Relaxed structures from a DFT study of Cr on Mg's site in MgZn7Se8 (F-43m)

They can include metastable forms and reference structures, such as a clean host or a free molecule. Learned potentials proposed many of the starting structures, and made any amorphous part.

A periodic cell (CrMg3Se32Zn28, charge +4), relaxed in r2SCAN with forces of up to 0.17 eV/Å left:
64
Lattice="0 11.4043 0 -11.4043 0 0 0 0 11.4043" pbc="T T T"
Zn -2.904 2.903 0.091
Zn -8.5 8.498 0.089
Se -10.083 1.317 1.307
Se -1.268 10.138 1.267
Se -4.292 1.421 1.412
Se -1.409 4.288 1.409
Se -9.981 7.109 1.412
Se -7.115 9.991 1.409
Se -7.186 4.216 1.452
Se -4.215 7.186 1.461
Zn -2.949 0.126 2.947
Zn -5.718 2.87 2.873
Zn -0.092 2.904 2.905
Zn -8.534 5.683 2.872
Zn -2.873 5.688 2.871
Zn -11.284 8.461 2.934
Zn -5.714 8.527 2.87
Zn -8.498 11.311 2.905
Se -7.186 1.456 4.213
Se -9.946 4.214 4.213
Se -1.463 7.183 4.216
Se -4.22 9.935 4.219
Se -1.414 1.422 4.291
Se -4.275 4.272 4.273
Se -7.129 7.123 4.274
Se -9.981 9.985 4.286
Zn -11.392 0.005 5.71
Mg -5.709 0.001 5.708
Zn -8.526 2.874 5.698
Zn -2.875 2.869 5.717
Mg -11.399 5.694 5.706
Zn -5.692 5.706 5.691
Zn -8.533 8.527 5.714
Zn -2.871 8.527 5.714
Se -9.97 1.431 7.108
Se -7.112 4.289 7.111
Se -4.275 7.124 7.128
Se -1.41 9.991 7.114
Se -4.215 1.456 7.185
Se -1.453 4.214 7.186
Se -9.945 7.188 7.185
Se -7.188 9.946 7.187
Zn -8.503 0.093 8.501
Zn -11.306 2.899 8.499
Zn -5.7 2.875 8.525
Zn -8.526 5.702 8.525
Zn -2.872 5.684 8.534
Zn -5.714 8.527 8.532
Zn -0.091 8.496 8.498
Zn -2.906 11.311 8.497
Se -4.213 4.214 9.945
Se -7.186 7.189 9.944
Se -7.11 1.431 9.968
Se -9.967 4.289 9.966
Se -1.413 7.111 9.98
Se -4.287 9.986 9.98
Se -1.309 1.316 10.083
Se -10.084 10.092 10.083
Zn -8.499 2.901 11.305
Zn -2.93 8.468 11.284
Cr -11.384 0.018 11.381
Zn -5.712 0.005 11.39
Zn -11.39 5.686 11.387
Mg -5.706 5.696 11.397

A periodic cell (CrMg3Se32Zn28, charge +4, atomic moments summing to 3.3 μB), relaxed in r2SCAN with forces of up to 0.10 eV/Å left:
64
Lattice="0 11.4043 0 -11.4043 0 0 0 0 11.4043" pbc="T T T"
Zn -0.009 5.7 0.007
Zn -5.699 11.389 0.007
Zn -2.877 2.879 0.051
Zn -8.524 8.525 0.053
Se -10.019 1.384 1.396
Se -4.284 1.435 1.424
Se -7.178 4.222 1.443
Se -1.425 4.293 1.425
Se -9.966 7.116 1.425
Se -7.108 9.977 1.426
Se -1.359 10.043 1.357
Se -4.213 7.187 1.452
Zn -2.87 0.049 2.868
Zn -5.719 2.858 2.862
Zn -0.051 2.879 2.877
Zn -8.54 5.679 2.861
Zn -2.86 5.71 2.86
Zn -11.354 8.53 2.867
Zn -5.69 8.539 2.861
Zn -8.522 11.352 2.877
Se -7.176 1.463 4.221
Se -9.938 4.225 4.222
Se -1.451 7.188 4.212
Se -4.213 9.95 4.213
Se -1.425 1.435 4.284
Se -4.271 4.282 4.27
Se -7.118 7.128 4.27
Se -9.964 9.974 4.282
Mg -5.699 0.001 5.699
Zn -8.544 2.855 5.697
Zn -2.864 2.859 5.719
Mg -11.4 5.704 5.699
Zn -5.706 5.693 5.704
Zn -8.54 8.535 5.719
Zn -2.862 8.537 5.688
Zn -0.01 11.388 5.698
Se -9.977 1.426 7.109
Se -7.122 4.278 7.121
Se -4.272 7.128 7.117
Se -1.427 9.975 7.108
Se -4.222 1.463 7.176
Se -1.443 4.221 7.178
Se -9.938 7.18 7.179
Se -7.181 9.959 7.18
Zn -8.541 0.049 8.54
Zn -11.357 2.86 8.539
Zn -5.699 2.855 8.544
Zn -8.544 5.7 8.544
Zn -2.864 5.68 8.539
Zn -5.721 8.536 8.539
Zn -0.053 8.524 8.524
Zn -2.878 11.351 8.522
Se -4.222 4.224 9.938
Se -7.179 7.181 9.938
Se -7.11 1.427 9.976
Se -1.396 1.384 10.017
Se -9.974 4.288 9.975
Se -1.427 7.116 9.966
Se -10.018 10.007 10.017
Se -4.283 9.973 9.964
Cr -11.38 0.022 11.379
Zn -8.54 2.86 11.357
Mg -5.699 5.704 11.4
Zn -2.87 8.53 11.353

A periodic cell (CrMg3Se32Zn28, charge +2, atomic moments summing to 1.9 μB), relaxed in r2SCAN with forces of up to 0.17 eV/Å left:
64
Lattice="0 11.4043 0 -11.4043 0 0 0 0 11.4043" pbc="T T T"
Mg -5.696 5.707 0.001
Zn -2.886 2.883 0.061
Zn -8.52 8.518 0.061
Se -10.023 1.379 1.394
Se -4.29 1.43 1.426
Se -7.174 4.227 1.45
Se -1.423 4.292 1.423
Se -9.971 7.111 1.424
Se -4.217 7.184 1.45
Se -7.11 9.978 1.424
Se -1.354 10.048 1.353
Zn -2.878 0.062 2.876
Zn -5.715 2.868 2.865
Zn -0.061 2.883 2.885
Zn -8.533 5.685 2.864
Zn -2.864 5.715 2.862
Zn -11.339 8.523 2.873
Zn -5.686 8.535 2.863
Zn -8.518 11.342 2.885
Se -7.176 1.461 4.227
Se -9.941 4.226 4.228
Se -1.451 7.183 4.217
Se -4.219 9.949 4.218
Se -1.427 1.43 4.288
Se -4.273 4.282 4.273
Se -7.119 7.125 4.273
Se -9.97 9.973 4.287
Zn -11.399 -0.001 5.7
Zn -8.541 2.859 5.701
Zn -2.866 2.867 5.714
Zn -5.699 5.699 5.699
Mg -0.002 5.706 5.697
Zn -8.532 8.534 5.713
Zn -2.864 8.536 5.685
Mg -5.697 11.4 5.697
Se -9.976 1.426 7.118
Se -7.12 4.279 7.119
Se -4.274 7.126 7.119
Se -1.425 9.978 7.109
Se -4.227 1.46 7.176
Se -1.45 4.226 7.174
Se -9.942 7.175 7.177
Se -7.176 9.951 7.175
Zn -8.529 0.051 8.528
Zn -11.354 2.871 8.526
Zn -5.703 2.859 8.539
Zn -8.54 5.696 8.539
Zn -2.865 5.685 8.533
Zn -5.715 8.534 8.532
Zn -0.063 8.518 8.519
Zn -2.886 11.34 8.518
Se -4.228 4.225 9.941
Se -7.178 7.175 9.941
Se -7.12 1.427 9.975
Se -1.397 1.38 10.02
Se -9.973 4.278 9.973
Se -1.426 7.111 9.97
Se -10.023 10.008 10.021
Se -4.288 9.973 9.971
Zn -2.873 8.524 11.338
Cr -11.385 0.02 11.38
Zn -5.702 0 11.398
Zn -8.527 2.872 11.355
Zn -11.398 5.695 11.396

A periodic cell (CrMg3Se32Zn28, atomic moments summing to 3.3 μB), relaxed in r2SCAN with forces of up to 0.19 eV/Å left:
64
Lattice="0 11.4043 0 -11.4043 0 0 0 0 11.4043" pbc="T T T"
Cr -11.399 0.011 0.001
Zn -8.556 2.841 0.012
Zn -8.589 8.589 0.003
Zn -2.844 8.562 0.021
Se -4.259 1.412 1.423
Se -7.154 4.247 1.449
Se -1.411 4.263 1.416
Se -9.991 7.144 1.423
Se -7.131 9.989 1.421
Se -9.919 1.451 1.477
Se -4.241 7.155 1.457
Se -1.457 9.947 1.469
Zn -5.688 2.854 2.832
Zn -8.548 5.71 2.831
Zn -2.856 5.678 2.836
Zn -5.717 8.538 2.837
Zn -11.396 2.835 2.854
Zn -0.016 8.557 2.868
Zn -8.549 11.401 2.872
Zn -2.852 11.385 2.871
Se -7.141 1.469 4.233
Se -9.938 4.254 4.226
Se -1.47 7.142 4.233
Se -4.259 9.928 4.237
Se -1.426 1.426 4.277
Se -4.273 4.271 4.277
Se -7.131 7.127 4.277
Se -9.974 9.973 4.281
Mg -5.699 0.002 5.701
Zn -2.846 2.85 5.71
Zn -8.532 2.87 5.677
Mg -11.399 5.705 5.701
Zn -5.702 5.698 5.702
Zn -8.553 8.55 5.712
Zn -2.87 8.526 5.686
Zn -11.402 11.402 5.694
Se -9.962 1.442 7.089
Se -7.12 4.283 7.136
Se -4.279 7.12 7.138
Se -1.435 9.967 7.092
Se -4.235 1.456 7.162
Se -1.447 4.239 7.164
Se -9.952 7.174 7.175
Se -7.162 9.951 7.164
Zn -8.544 0.038 8.531
Zn -11.374 2.845 8.538
Zn -2.857 11.366 8.534
Zn -5.69 2.848 8.556
Zn -8.557 5.708 8.56
Zn -2.843 5.692 8.558
Zn -5.71 8.553 8.559
Zn -0.032 8.567 8.553
Se -1.424 1.408 9.894
Se -9.981 10.008 9.915
Se -7.119 1.436 9.978
Se -4.219 4.225 9.953
Se -9.969 4.275 9.979
Se -1.43 7.133 9.984
Se -7.183 7.184 9.954
Se -4.274 9.97 9.981
Zn -2.818 2.812 11.4
Zn -11.401 5.7 11.399
Mg -5.699 5.706 11.392
Zn -5.699 11.403 11.4

A periodic cell (CrMg3Se32Zn28, charge -2), relaxed in r2SCAN with forces of up to 0.11 eV/Å left:
64
Lattice="0 11.4043 0 -11.4043 0 0 0 0 11.4043" pbc="T T T"
Zn -8.574 2.826 0.018
Mg -5.704 5.697 0.021
Cr -0.087 11.322 0.089
Se -10.042 1.358 1.33
Se -4.258 1.441 1.414
Se -1.409 4.285 1.422
Se -9.961 7.142 1.416
Se -7.119 9.993 1.42
Se -7.164 4.237 1.482
Se -4.232 7.171 1.463
Se -1.452 9.946 1.477
Zn -8.584 0.043 2.799
Zn -2.841 0.02 2.848
Zn -11.366 2.815 2.8
Zn -5.676 2.861 2.848
Zn -8.544 5.719 2.848
Zn -2.831 5.704 2.85
Zn -11.38 8.56 2.851
Zn -5.701 8.57 2.85
Se -7.15 1.458 4.229
Se -9.949 4.248 4.23
Se -1.447 7.169 4.248
Se -4.231 9.954 4.247
Se -1.403 1.439 4.268
Se -4.262 4.291 4.277
Se -7.11 7.133 4.275
Se -9.957 9.998 4.266
Zn -11.383 0.014 5.699
Zn -8.567 2.837 5.69
Zn -2.832 2.863 5.689
Zn -5.7 5.7 5.715
Mg -0.006 5.695 5.72
Zn -8.535 8.566 5.686
Zn -2.832 8.568 5.717
Mg -5.707 11.396 5.719
Se -9.971 1.43 7.132
Se -7.131 4.269 7.131
Se -4.263 7.136 7.124
Se -1.407 9.995 7.125
Se -4.217 1.458 7.162
Se -1.472 4.241 7.175
Se -9.943 7.185 7.162
Se -7.16 9.927 7.172
Zn -2.789 0.037 8.59
Zn -5.683 2.846 8.565
Zn -0.011 2.831 8.579
Zn -8.55 5.719 8.564
Zn -2.832 5.726 8.556
Zn -11.364 8.613 8.592
Zn -5.675 8.566 8.554
Zn -8.57 11.387 8.577
Se -7.12 1.433 9.977
Se -1.324 1.363 10.046
Se -4.219 4.249 9.956
Se -9.964 4.283 9.976
Se -1.403 7.147 9.978
Se -7.15 7.183 9.958
Se -4.255 9.997 9.975
Se -10.04 10.083 10.051
Zn -5.689 0.015 11.4
Zn -2.791 2.819 11.372
Zn -11.383 5.71 11.401
Zn -8.585 8.61 11.371
Zn -2.834 8.569 11.402

A periodic cell (CrMg3Se32Zn28, charge -2, atomic moments summing to 3.3 μB), relaxed in r2SCAN with forces of up to 0.12 eV/Å left:
64
Lattice="0 11.4043 0 -11.4043 0 0 0 0 11.4043" pbc="T T T"
Zn -8.565 2.832 0.026
Mg -5.701 5.703 -0.001
Zn -2.83 8.57 0.023
Cr -0.004 11.4 0.004
Se -4.266 1.423 1.417
Se -1.42 4.273 1.417
Se -9.977 7.135 1.422
Se -7.129 9.98 1.421
Se -9.94 1.466 1.468
Se -7.15 4.245 1.461
Se -4.241 7.153 1.465
Se -1.465 9.938 1.468
Zn -8.569 0.02 2.836
Zn -11.381 2.838 2.837
Zn -5.689 2.841 2.837
Zn -8.549 5.71 2.836
Zn -5.707 8.556 2.848
Zn -0.022 8.568 2.831
Zn -2.83 11.387 2.83
Zn -2.846 5.68 2.852
Se -7.154 1.466 4.249
Se -9.932 4.251 4.249
Se -1.465 7.156 4.245
Se -4.241 9.941 4.244
Se -1.415 1.421 4.263
Se -4.276 4.268 4.275
Se -7.126 7.129 4.272
Se -9.981 9.981 4.262
Zn -11.398 0 5.696
Zn -8.568 2.832 5.721
Zn -2.833 2.841 5.681
Zn -5.7 5.701 5.697
Mg 0 5.703 5.7
Zn -8.557 8.565 5.681
Zn -2.839 8.563 5.713
Mg -5.701 11.4 5.699
Se -9.982 1.416 7.14
Se -4.245 1.465 7.147
Se -1.459 4.243 7.145
Se -7.13 4.275 7.126
Se -4.27 7.13 7.119
Se -7.156 9.938 7.149
Se -1.419 9.988 7.134
Se -9.936 7.159 7.15
Zn -2.83 5.714 8.537
Zn -5.689 8.561 8.545
Zn -2.841 0.022 8.573
Zn -5.711 2.839 8.559
Zn -0.024 2.835 8.565
Zn -8.572 5.685 8.563
Zn -11.384 8.566 8.569
Zn -8.561 11.377 8.568
Se -1.464 1.465 9.937
Se -4.243 4.256 9.929
Se -7.155 7.155 9.931
Se -9.939 9.939 9.934
Se -7.133 1.425 9.979
Se -9.981 4.261 9.982
Se -1.424 7.134 9.977
Se -4.268 9.975 9.977
Zn -5.698 0 11.397
Zn -2.839 2.836 11.377
Zn -11.399 5.705 11.398
Zn -8.57 8.567 11.38

A periodic cell (CrMg3Se32Zn28, charge -1, atomic moments summing to 3.9 μB), relaxed in r2SCAN with forces of up to 0.12 eV/Å left:
64
Lattice="0 11.4043 0 -11.4043 0 0 0 0 11.4043" pbc="T T T"
Cr -0.001 0 0
Zn -8.568 2.833 0.028
Zn -2.832 8.569 0.026
Se -4.267 1.424 1.418
Se -1.416 4.27 1.416
Se -9.976 7.134 1.421
Se -7.129 9.982 1.421
Se -9.938 1.467 1.464
Se -7.149 4.249 1.46
Se -4.24 7.154 1.461
Se -1.463 9.942 1.463
Zn -8.569 0.025 2.833
Zn -11.379 2.835 2.835
Zn -5.695 2.84 2.839
Zn -8.556 5.702 2.84
Zn -2.84 5.687 2.838
Zn -5.702 8.554 2.841
Zn -0.026 8.569 2.832
Zn -2.835 11.378 2.834
Se -7.153 1.464 4.245
Se -9.936 4.249 4.246
Se -1.462 7.153 4.239
Se -4.244 9.939 4.243
Se -1.418 1.424 4.265
Se -4.271 4.273 4.27
Se -7.126 7.13 4.27
Se -9.974 9.979 4.265
Mg -5.698 -0.001 5.698
Zn -8.561 2.839 5.705
Zn -2.84 2.839 5.694
Mg -11.402 5.705 5.698
Zn -5.7 5.698 5.699
Zn -8.559 8.557 5.699
Zn -2.841 8.555 5.7
Zn -11.401 11.401 5.699
Se -9.979 1.424 7.131
Se -1.46 4.248 7.148
Se -7.127 4.275 7.125
Se -4.271 7.13 7.124
Se -1.422 9.982 7.128
Se -4.245 1.464 7.151
Se -9.939 7.156 7.156
Se -7.153 9.942 7.151
Zn -2.833 0.026 8.569
Zn -5.707 2.839 8.558
Zn -0.027 2.833 8.567
Zn -8.564 5.693 8.562
Zn -2.841 5.701 8.554
Zn -11.38 8.571 8.57
Zn -5.7 8.557 8.557
Zn -8.569 11.378 8.569
Se -1.464 1.468 9.938
Se -4.248 4.249 9.935
Se -7.157 7.155 9.937
Se -9.937 9.94 9.937
Se -7.132 1.425 9.978
Se -9.978 4.266 9.978
Se -1.423 7.135 9.975
Se -4.266 9.979 9.974
Zn -2.837 2.835 11.378
Zn -11.401 5.702 11.399
Mg -5.699 5.705 11.402
Zn -8.57 8.57 11.38
Zn -5.7 11.401 11.399

A periodic cell (CrMg3Se32Zn28, charge +1, atomic moments summing to 2.6 μB), relaxed in r2SCAN with forces of up to 0.18 eV/Å left:
64
Lattice="0 11.4043 0 -11.4043 0 0 0 0 11.4043" pbc="T T T"
Zn -2.839 2.84 0.038
Zn -8.563 8.566 0.038
Cr -0.035 11.367 0.042
Se -9.976 1.428 1.351
Se -4.276 1.42 1.422
Se -7.164 4.237 1.446
Se -1.421 4.288 1.42
Se -9.981 7.125 1.421
Se -7.111 9.979 1.422
Se -4.245 7.153 1.466
Se -1.467 9.939 1.467
Zn -0.038 2.841 2.839
Zn -5.708 2.852 2.844
Zn -8.55 5.692 2.843
Zn -8.56 11.364 2.837
Zn -2.889 0.018 2.888
Zn -2.868 5.688 2.867
Zn -11.383 8.516 2.883
Zn -5.709 8.529 2.867
Se -7.178 1.45 4.207
Se -9.952 4.223 4.208
Se -1.467 7.153 4.244
Se -4.25 9.932 4.248
Se -1.422 1.42 4.274
Se -4.282 4.261 4.281
Se -7.14 7.117 4.28
Se -9.979 9.978 4.273
Zn -11.396 0.003 5.697
Mg -5.702 0.01 5.701
Zn -8.538 2.863 5.674
Zn -2.844 2.851 5.705
Mg -11.393 5.702 5.7
Zn -5.701 5.698 5.699
Zn -2.868 8.53 5.707
Zn -8.549 8.553 5.706
Se -9.962 1.441 7.098
Se -7.122 4.278 7.12
Se -4.28 7.117 7.138
Se -1.423 9.98 7.11
Se -4.207 1.45 7.177
Se -1.447 4.235 7.162
Se -9.953 7.195 7.18
Se -7.167 9.953 7.164
Zn -8.523 0.053 8.523
Zn -11.352 2.876 8.522
Zn -5.675 2.863 8.536
Zn -8.538 5.724 8.536
Zn -2.844 5.69 8.547
Zn -5.709 8.552 8.546
Zn -0.039 8.566 8.562
Zn -2.837 11.365 8.56
Se -7.099 1.442 9.961
Se -1.348 1.425 9.978
Se -4.208 4.223 9.951
Se -9.96 4.299 9.959
Se -1.423 7.126 9.98
Se -7.181 7.194 9.952
Se -4.275 9.977 9.977
Se -9.977 10.057 9.976
Zn -5.699 0.003 11.395
Zn -8.522 2.877 11.352
Zn -11.396 5.699 11.394
Mg -5.7 5.702 11.392
Zn -2.884 8.517 11.382

A periodic cell (CrMg7Se64Zn56, charge +2, atomic moments summing to 1.9 μB), relaxed in r2SCAN:
128
Lattice="-11.4043 0 11.4043 0 11.4043 11.4043 -11.4043 11.4043 0" pbc="T T T"
Mg -5.702 5.698 0.003
Zn -2.877 2.875 0.067
Zn -8.53 8.53 0.062
Zn -2.882 0.071 2.88
Zn -5.725 2.871 2.871
Zn -0.067 2.876 2.876
Zn -8.538 5.686 2.869
Zn -2.873 5.724 2.872
Zn -11.342 8.532 2.875
Zn -5.686 8.536 2.871
Zn -8.535 11.345 2.873
Se -4.279 4.274 4.279
Se -7.128 7.123 4.28
Se -9.981 9.979 4.292
Se -12.829 12.827 4.295
Mg -5.703 0.004 5.703
Zn -8.543 2.865 5.689
Zn -2.871 2.871 5.723
Mg -11.403 5.698 5.704
Zn -5.707 5.698 5.706
Mg -0.003 5.698 5.703
Zn -8.537 8.536 5.721
Zn -2.872 8.535 5.685
Zn -14.246 8.561 5.711
Zn -11.404 11.403 5.739
Mg -5.703 11.404 5.703
Zn -8.56 14.248 5.711
Se -7.133 4.27 7.133
Se -4.28 7.123 7.128
Se -12.833 9.974 7.137
Se -9.976 12.831 7.136
Se -9.952 7.158 7.161
Se -7.162 9.949 7.161
Se -15.65 12.856 7.164
Se -12.859 15.646 7.163
Zn -8.53 0.064 8.529
Zn -11.345 2.872 8.535
Zn -5.69 2.865 8.542
Zn -8.542 5.717 8.541
Zn -2.87 5.685 8.537
Zn -5.723 8.535 8.535
Zn -0.064 8.529 8.528
Zn -2.875 11.343 8.534
Zn -14.249 5.712 8.56
Zn -17.098 8.561 8.562
Zn -11.399 8.556 8.559
Zn -14.253 11.411 8.56
Zn -8.559 11.397 8.558
Zn -5.712 14.248 8.559
Zn -11.413 14.25 8.559
Zn -8.562 17.099 8.562
Se -9.946 9.943 9.946
Se -12.863 12.861 9.948
Se -9.984 4.288 9.984
Se -12.834 7.132 9.978
Se -7.162 7.157 9.952
Se -15.677 9.975 9.98
Se -4.294 9.978 9.98
Se -18.521 12.823 9.986
Se -7.136 12.831 9.976
Se -15.648 15.645 9.951
Se -9.977 15.672 9.977
Se -12.828 18.517 9.982
Zn -8.535 2.874 11.344
Zn -2.877 8.532 11.339
Zn -11.408 5.735 11.408
Mg -5.703 5.698 11.402
Zn -14.253 8.558 11.412
Zn -8.56 8.556 11.398
Zn -17.076 11.401 11.41
Mg -11.405 11.401 11.405
Zn -5.74 11.403 11.403
Zn -14.253 14.25 11.399
Zn -8.56 14.251 11.412
Zn -11.406 17.071 11.405
Cr -11.406 22.788 11.408
Se -12.833 4.29 12.833
Se -9.979 7.132 12.834
Se -18.522 9.976 12.832
Se -7.137 9.974 12.833
Se -21.449 12.773 12.767
Se -15.676 12.83 12.834
Se -4.296 12.827 12.829
Se -12.834 15.671 12.834
Se -9.982 18.517 12.828
Se -12.79 21.435 12.785
Se -15.651 7.16 12.858
Se -12.865 9.944 12.865
Se -9.947 12.861 12.864
Se -18.591 15.622 12.862
Se -7.164 15.647 12.858
Se -15.627 18.585 12.858
Zn -8.561 5.712 14.249
Zn -5.712 8.561 14.246
Zn -14.248 17.1 14.248
Zn -11.413 8.558 14.252
Zn -14.253 11.398 14.252
Zn -8.56 11.411 14.252
Zn -17.1 14.249 14.251
Zn -11.399 14.25 14.252
Se -15.649 9.95 15.649
Se -18.59 12.858 15.625
Se -21.352 15.622 15.624
Se -9.951 15.645 15.648
Se -12.858 18.585 15.627
Se -15.627 21.351 15.627
Se -12.858 7.159 15.651
Se -9.98 9.975 15.676
Se -12.835 12.83 15.676
Se -7.163 12.856 15.651
Se -15.68 15.68 15.68
Se -18.534 18.533 15.679
Zn -8.563 8.562 17.097
Zn -11.411 11.401 17.075
Zn -14.251 14.249 17.1
Zn -17.107 17.109 17.107
Se -12.833 9.976 18.521
Se -9.986 12.823 18.521
Se -18.534 15.679 18.534
Se -15.679 18.534 18.533
Se -15.624 12.858 18.59
Se -12.862 15.622 18.591
Se -21.353 18.585 18.586
Se -18.588 21.35 18.587
Se -15.624 15.622 21.352
Se -18.586 18.585 21.354
Se -21.43 21.434 21.429
Se -12.768 12.769 21.451

A periodic cell (CrMg7Se64Zn56, atomic moments summing to 3.3 μB), relaxed in r2SCAN:
128
Lattice="-11.4043 0 11.4043 0 11.4043 11.4043 -11.4043 11.4043 0" pbc="T T T"
Cr -0.044 0.031 0.028
Zn -8.59 8.594 0.012
Zn -8.55 5.712 2.837
Zn -14.239 11.39 2.849
Zn -11.386 14.231 2.843
Zn -11.411 8.558 2.873
Zn -8.546 11.405 2.873
Se -4.273 4.271 4.269
Se -7.13 7.129 4.272
Se -9.977 9.976 4.289
Se -12.824 12.822 4.277
Zn -8.539 2.864 5.679
Zn -2.848 2.853 5.7
Mg -11.401 5.697 5.702
Zn -5.702 5.703 5.694
Zn -14.257 8.55 5.714
Zn -2.861 8.539 5.68
Zn -8.553 8.552 5.707
Zn -11.403 11.404 5.712
Mg -5.7 11.396 5.702
Zn -8.551 14.258 5.713
Se -7.126 4.277 7.123
Se -4.279 7.126 7.123
Se -12.832 9.974 7.137
Se -9.978 12.83 7.137
Se -9.946 7.156 7.163
Se -7.161 9.943 7.164
Se -15.646 12.861 7.157
Se -12.862 15.648 7.161
Zn -11.397 2.858 8.538
Zn -5.698 2.857 8.548
Zn -2.866 11.396 8.534
Zn -8.569 0.027 8.561
Zn -14.252 5.696 8.557
Zn -8.553 5.7 8.554
Zn -2.851 5.707 8.551
Zn -17.116 8.56 8.562
Zn -11.402 8.551 8.556
Zn -5.703 8.552 8.553
Zn -0.025 8.582 8.572
Zn -14.257 11.409 8.557
Zn -8.552 11.403 8.555
Zn -11.408 14.259 8.559
Zn -5.701 14.255 8.555
Zn -8.565 17.122 8.564
Se -7.159 7.156 9.945
Se -9.943 9.942 9.946
Se -15.646 15.651 9.944
Se -9.976 4.268 9.976
Se -12.829 7.121 9.981
Se -15.682 9.978 9.981
Se -4.278 9.976 9.975
Se -18.528 12.836 9.977
Se -7.128 12.828 9.98
Se -12.863 12.863 9.95
Se -9.983 15.684 9.984
Se -12.838 18.536 9.983
Zn -11.402 5.694 11.402
Zn -14.255 8.553 11.403
Zn -8.552 8.55 11.402
Zn -2.862 8.557 11.412
Zn -17.109 11.409 11.405
Mg -11.404 11.401 11.404
Zn -5.701 11.402 11.402
Zn -19.955 14.256 11.409
Zn -14.257 14.26 11.404
Zn -8.555 14.257 11.403
Mg -17.107 17.103 11.406
Zn -11.41 17.115 11.408
Se -12.82 4.248 12.821
Se -9.977 7.121 12.828
Se -18.536 9.983 12.834
Se -7.127 9.973 12.83
Se -21.323 12.829 12.849
Se -15.684 12.833 12.831
Se -4.259 12.816 12.822
Se -12.836 15.684 12.833
Se -9.988 18.544 12.834
Se -15.648 7.151 12.852
Se -12.865 9.944 12.861
Se -9.947 12.863 12.86
Se -18.564 15.647 12.869
Se -7.158 15.648 12.854
Se -15.654 18.561 12.868
Se -12.848 21.323 12.857
Zn -14.254 5.688 14.237
Zn -17.11 8.547 14.242
Zn -11.408 8.55 14.249
Zn -14.258 11.405 14.25
Zn -8.552 11.408 14.25
Zn -5.691 14.257 14.238
Zn -5.705 8.551 14.258
Zn -17.108 14.259 14.261
Zn -11.404 14.26 14.25
Zn -19.956 17.106 14.257
Zn -14.26 17.111 14.261
Se -12.863 7.146 15.635
Se -15.654 9.941 15.636
Se -7.149 12.863 15.635
Se -21.346 15.638 15.646
Se -9.942 15.655 15.635
Se -15.643 21.344 15.649
Se -9.979 9.974 15.674
Se -12.834 12.832 15.675
Se -18.559 12.867 15.662
Se -15.683 15.682 15.687
Se -18.536 18.532 15.69
Se -12.868 18.56 15.661
Zn -8.561 8.558 17.111
Zn -11.407 11.406 17.095
Mg -5.706 11.402 17.108
Zn -14.257 14.257 17.106
Mg -22.805 17.109 17.109
Zn -17.11 17.107 17.115
Se -12.842 9.972 18.512
Se -9.973 12.84 18.51
Se -18.539 15.687 18.55
Se -15.687 18.53 18.548
Se -15.656 12.865 18.558
Se -12.866 15.649 18.56
Se -21.364 18.588 18.586
Se -18.584 21.357 18.582
Se -12.836 12.826 21.299
Se -15.632 15.628 21.354
Se -18.592 18.592 21.366
Se -21.419 21.432 21.397
Zn -14.222 14.215 22.789
Mg -17.109 17.105 22.794
